Crystal	Case	Functional	Remark	log10 of the fraction of collisions leading to reaction at 100 °C (high-pressure limit)	log10 of the fraction of collisions leading to reaction at 200 °C (high-pressure limit)	log10 of the fraction of collisions leading to reaction at 300 °C (high-pressure limit)	log10 of the fraction of collisions leading to reaction at 400 °C (high-pressure limit)
gas-phase protolysis Ti(N(CH3)2)2Cl2 + CH3OH → Ti(N(CH3)2)(CH3O)Cl2 + HN(CH3)2	-	transition-state theory with Eckart tunneling on ωB97M-V//ωB97X-D3(BJ)	this method missed its lab check on rates; overstated, as the saddle lies below the reactants	-5.8	-5.8	-5.8	-5.8
gas-phase formation of GeH2(CH3)2 and AlH(CH3)2 from GeH3CH3 and Al(CH3)3 via ligand exchange	-	transition-state theory with Eckart tunneling on ωB97M-V//ωB97X-D3(BJ)	not checked against measurements	-20.4	-17.2	-15.1	-13.6
gas-phase oxidative-addition pathway from CoH(PF3)3 + CH3CH2I to CoH(C2H5)I(PF3)3	-	transition-state theory with Eckart tunneling on ωB97M-V//ωB97X-D3(BJ)	this method missed its lab check on rates; may be far slower at low pressure; backside and radical paths weren't searched	-13.1	-11.7	-10.7	-10.1
gas-phase reaction BCl3 + Si(CH3)3(N(CH3)2) → BCl2N(CH3)2 + SiCl(CH3)3	-	transition-state theory with Eckart tunneling on ωB97M-V//ωB97X-D3(BJ)	not checked against measurements; overstated, as the saddle lies below the reactants	-7.5	-7.5	-7.4	-7.3
Ir(PF3)4 + CH4 abstraction channel of the gas-phase IrH(PF3)4 + CH3 reaction	-	transition-state theory with Eckart tunneling on ωB97M-V//ωB97X-D3(BJ)	not checked against measurements; overstated, as the saddle lies below the reactants; strong spin-orbit coupling is left out	-4.3	-4.3	-4.3	-4.3
the gas-phase abstraction YCl3 + CH3 → YCl2 + CH3Cl	-	transition-state theory with Eckart tunneling on ωB97M-V//ωB97X-D3(BJ)	not checked against measurements	-22.8	-18.6	-15.9	-14.1
the gas-phase protolysis Si(CH3)2(N(CH3)2)(OH) + H2O → Si(CH3)(N(CH3)2)(OH)2 + CH4	-	transition-state theory with Eckart tunneling on ωB97M-V//ωB97X-D3(BJ)	this method missed its lab check on rates	-29.7	-24.8	-21.5	-19.1
gas-phase oxidative addition Rh(C2H4)2(acac) + SiH2Cl2 ⟶ Rh(SiH2Cl)(C2H4)2Cl(acac)	acac: acetylacetonate	transition-state theory with Eckart tunneling on ωB97M-V//ωB97X-D3(BJ)	this method missed its lab check on rates; part of the path wasn't followed, so the barrier may be higher; may be far slower at low pressure	-15.9	-13.8	-12.4	-11.5
Ga(CH3CH)(C2H5)2 + CHF3 abstraction channel of the gas-phase Ga(C2H5)3 + CF3 reaction	-	transition-state theory with Eckart tunneling on ωB97M-V//ωB97X-D3(BJ)	-	-6.6	-6.3	-6.0	-5.8
gas-phase ligand exchange between Si(CH3)3(N(CH3)2) and SiCl(CH3)3 to give SiCl(CH3)2(N(CH3)2) and Si(CH3)4	-	transition-state theory with Eckart tunneling on ωB97M-V//ωB97X-D3(BJ)	not checked against measurements	-36.5	-30.1	-26.0	-23.1
the gas-phase oxidative addition Ru(cod)(CO)2 + SiH2Cl2 → RuH(SiHCl2)(cod)(CO)2	cod: 1,5-cyclooctadiene	transition-state theory with Eckart tunneling on ωB97M-V//ωB97X-D3(BJ)	this method missed its lab check on rates; overstated, as the saddle lies below the reactants; may be far slower at low pressure	-3.9	-4.4	-4.7	-4.9
gas-phase ligand exchange WH2Cp2 + Al(N(CH3)2)3 → WH(N(CH3)2)Cp2 + AlH(N(CH3)2)2	-	transition-state theory with Eckart tunneling on ωB97M-V//ωB97X-D3(BJ)	not checked against measurements	-22.5	-19.3	-17.2	-15.7
gas-phase silylation Ir(acac)(CO)2 + Si2Cl6 → Ir(SiCl3)(CO)2 + SiCl3OC(CH3)(CHC(CH3)(O))	acac: acetylacetonate	transition-state theory with Eckart tunneling on ωB97M-V//ωB97X-D3(BJ)	not checked against measurements; part of the path wasn't followed, so the barrier may be higher; the pair may be trapped as a complex	-21.6	-18.3	-16.2	-14.7
the gas-phase oxidative addition RhH(PF3)3 + HCl → RhH2Cl(PF3)3	-	transition-state theory with Eckart tunneling on ωB97M-V//ωB97X-D3(BJ)	this method missed its lab check on rates; may be far slower at low pressure	-7.2	-6.6	-6.2	-5.9
gas-phase formation of WH3(O)Cl and SiH3Cl from WH2(O)Cl2 and SiH4 via ligand exchange	-	transition-state theory with Eckart tunneling on ωB97M-V//ωB97X-D3(BJ) (ωB97X-V for some structures)	not checked against measurements	-14.9	-12.7	-11.2	-10.2
SiCl4 + SiHCl → SiHCl2SiCl3 (insertion, gas phase)	-	transition-state theory with Eckart tunneling on ωB97M-V//ωB97X-D3(BJ)	this method missed its lab check on rates; may be far slower at low pressure	-7.6	-7.0	-6.6	-6.3
protolytic ligand exchange Zr(N(CH3)2)4 + CH3OH → Zr(N(CH3)2)3(CH3O) + HN(CH3)2 in the gas phase	-	transition-state theory with Eckart tunneling on ωB97M-V//ωB97X-D3(BJ)	this method missed its lab check on rates; overstated, as the saddle lies below the reactants	-0.7	-1.6	-2.3	-2.7
reaction of MoBr4 with H2O2 to form Mo(OOH)Br3 and HBr in the gas phase	-	transition-state theory with Eckart tunneling on ωB97M-V//ωB97X-D3(BJ)	this method missed its lab check on rates	-6.5	-6.2	-5.9	-5.6
gas-phase addition Mo((CH3)3CN)2(N(CH3)2)2 + SiH4 → Mo((CH3)3CNH)((CH3)3CN)(N(CH3)2)2(SiH3)	-	transition-state theory with Eckart tunneling on ωB97M-V//ωB97X-D3(BJ)	not checked against measurements; may be far slower at low pressure	-29.5	-24.2	-20.7	-18.2
gas-phase silylation Co(acac)2 + Si2H6 → Co(SiH3)(acac) + SiH3OC(CH3)(CHC(CH3)(O))	acac: acetylacetonate	transition-state theory with Eckart tunneling on ωB97M-V//ωB97X-D3(BJ)	not checked against measurements	-21.1	-17.8	-15.7	-14.1
the gas-phase protolysis Rh(CH2CHCH2)(CO)2 + PH3 → Rh(PH2)(CO)2 + CH3CHCH2	-	transition-state theory with Eckart tunneling on ωB97M-V//ωB97X-D3(BJ)	this method missed its lab check on rates	-16.3	-13.8	-12.2	-11.0
gas-phase silylation reaction SiBr4 + SiHCl3 → SiBr3SiCl3 + HBr	-	transition-state theory with Eckart tunneling on ωB97M-V//ωB97X-D3(BJ)	not checked against measurements	-44.7	-36.4	-31.0	-27.1
the gas-phase abstraction Al(CH3CH(CH3)O)(CH3)2 + CF3 → Al(CH3C(CH3)O)(CH3)2 + CHF3	-	transition-state theory with Eckart tunneling on ωB97M-V//ωB97X-D3(BJ)	-	-6.6	-6.4	-6.3	-6.2
reaction of TaCl5 with PH3 to form Ta(PH2)Cl4 and HCl in the gas phase	-	transition-state theory with Eckart tunneling on ωB97M-V//ωB97X-D3(BJ)	this method missed its lab check on rates	-17.6	-14.7	-12.8	-11.5